{"compound": "Ba3Pt2In3", "space_group": "Cmcm", "method": "r2SCAN", "plasma frequency [eV]": 2.77, "rms Fermi velocity [×10⁵ m/s]": 3.70, "resistivity times mean free path [×10⁻¹⁶ Ω m²]": 25.4, "lowest plasma frequency [eV]": 1.85, "highest plasma frequency [eV]": 3.70, "resistivity times mean free path along best axis [×10⁻¹⁶ Ω m²]": 14.3}
{"compound": "V4InGeC2", "space_group": "P-6m2, no. 187", "method": "r2SCAN", "plasma frequency [eV]": 3.39, "rms Fermi velocity [×10⁵ m/s]": 3.33, "resistivity times mean free path [×10⁻¹⁶ Ω m²]": 15.5, "lowest plasma frequency [eV]": 2.25, "highest plasma frequency [eV]": 3.83, "resistivity times mean free path along best axis [×10⁻¹⁶ Ω m²]": 12.4}
{"compound": "Ca4RuZn", "space_group": "C2/c, no. 15", "method": "r2SCAN", "plasma frequency [eV]": 2.59, "rms Fermi velocity [×10⁵ m/s]": 3.27, "resistivity times mean free path [×10⁻¹⁶ Ω m²]": 25.5, "lowest plasma frequency [eV]": 2.40, "highest plasma frequency [eV]": 2.90, "resistivity times mean free path along best axis [×10⁻¹⁶ Ω m²]": 20.6}
{"compound": "GdY3Au4", "space_group": "Pm, no. 6", "method": "r2SCAN", "plasma frequency [eV]": 2.30, "rms Fermi velocity [×10⁵ m/s]": 2.56, "resistivity times mean free path [×10⁻¹⁶ Ω m²]": 26.6, "lowest plasma frequency [eV]": 2.15, "highest plasma frequency [eV]": 2.48, "resistivity times mean free path along best axis [×10⁻¹⁶ Ω m²]": 22.3}
{"compound": "Hg", "space_group": "Cmmm, no. 65", "method": "r2SCAN", "plasma frequency [eV]": 7.37, "rms Fermi velocity [×10⁵ m/s]": 14.1, "resistivity times mean free path [×10⁻¹⁶ Ω m²]": 13.0, "lowest plasma frequency [eV]": 6.96, "highest plasma frequency [eV]": 8.08, "resistivity times mean free path along best axis [×10⁻¹⁶ Ω m²]": 10.8}
{"compound": "Mg5AgAu4", "space_group": "P4/mmm, no. 123", "method": "r2SCAN", "plasma frequency [eV]": 8.13, "rms Fermi velocity [×10⁵ m/s]": 13.0, "resistivity times mean free path [×10⁻¹⁶ Ω m²]": 9.99, "lowest plasma frequency [eV]": 8.04, "highest plasma frequency [eV]": 8.17, "resistivity times mean free path along best axis [×10⁻¹⁶ Ω m²]": 9.68}
{"compound": "AlTa2Te4", "space_group": "P21/c, no. 14", "method": "r2SCAN+rVV10", "plasma frequency [eV]": 1.78, "rms Fermi velocity [×10⁵ m/s]": 2.77, "resistivity times mean free path [×10⁻¹⁶ Ω m²]": 45.7, "lowest plasma frequency [eV]": 0.52, "highest plasma frequency [eV]": 2.59, "resistivity times mean free path along best axis [×10⁻¹⁶ Ω m²]": 21.7}
{"compound": "Sc4Pt3Al16", "space_group": "P4/mmm, no. 123", "method": "r2SCAN", "plasma frequency [eV]": 3.15, "rms Fermi velocity [×10⁵ m/s]": 5.72, "resistivity times mean free path [×10⁻¹⁶ Ω m²]": 30.1, "lowest plasma frequency [eV]": 2.18, "highest plasma frequency [eV]": 3.53, "resistivity times mean free path along best axis [×10⁻¹⁶ Ω m²]": 24.3}
{"compound": "LiRaPo2", "space_group": "P4/nmm, no. 129", "method": "r2SCAN+rVV10", "plasma frequency [eV]": 4.17, "rms Fermi velocity [×10⁵ m/s]": 14.1, "resistivity times mean free path [×10⁻¹⁶ Ω m²]": 39.9, "lowest plasma frequency [eV]": 0.08, "highest plasma frequency [eV]": 5.11, "resistivity times mean free path along best axis [×10⁻¹⁶ Ω m²]": 26.6}
{"compound": "rock-salt CeSb", "method": "r2SCAN+rVV10", "plasma frequency [eV]": 1.01, "rms Fermi velocity [×10⁵ m/s]": 1.79, "resistivity times mean free path [×10⁻¹⁶ Ω m²]": 173}
{"compound": "Y2Au3Sn", "space_group": "Pmm2", "method": "r2SCAN", "plasma frequency [eV]": 4.32, "rms Fermi velocity [×10⁵ m/s]": 6.01, "resistivity times mean free path [×10⁻¹⁶ Ω m²]": 17.0, "lowest plasma frequency [eV]": 3.08, "highest plasma frequency [eV]": 5.54, "resistivity times mean free path along best axis [×10⁻¹⁶ Ω m²]": 11.0}
{"compound": "Rh2TaGe", "space_group": "Cmcm", "method": "r2SCAN", "plasma frequency [eV]": 3.75, "rms Fermi velocity [×10⁵ m/s]": 5.14, "resistivity times mean free path [×10⁻¹⁶ Ω m²]": 18.5, "lowest plasma frequency [eV]": 2.37, "highest plasma frequency [eV]": 4.60, "resistivity times mean free path along best axis [×10⁻¹⁶ Ω m²]": 12.1}
{"compound": "KV4O10", "space_group": "Cmcm", "method": "r2SCAN+U", "plasma frequency [eV]": 0.93, "rms Fermi velocity [×10⁵ m/s]": 1.80, "resistivity times mean free path [×10⁻¹⁶ Ω m²]": 105, "lowest plasma frequency [eV]": 0.01, "highest plasma frequency [eV]": 1.60, "resistivity times mean free path along best axis [×10⁻¹⁶ Ω m²]": 35.5}
{"compound": "B1 TiC", "method": "r2SCAN", "plasma frequency [eV]": 3.83, "rms Fermi velocity [×10⁵ m/s]": 6.78, "resistivity times mean free path [×10⁻¹⁶ Ω m²]": 23.3}
{"compound": "BaZnGa", "space_group": "Imm2, no. 44", "method": "r2SCAN", "plasma frequency [eV]": 2.55, "rms Fermi velocity [×10⁵ m/s]": 3.93, "resistivity times mean free path [×10⁻¹⁶ Ω m²]": 35.2, "lowest plasma frequency [eV]": 2.27, "highest plasma frequency [eV]": 2.75, "resistivity times mean free path along best axis [×10⁻¹⁶ Ω m²]": 29.7}
{"compound": "YbAu2In", "space_group": "Fm-3m", "method": "r2SCAN", "plasma frequency [eV]": 5.58, "rms Fermi velocity [×10⁵ m/s]": 6.20, "resistivity times mean free path [×10⁻¹⁶ Ω m²]": 10.2}